According to r²SCAN+U+V (U and V by linear response), tetragonal Co2VF6 (space group P42/mnm) (element: Co) has a band gap by r2SCAN+U+V of 4.29 eV.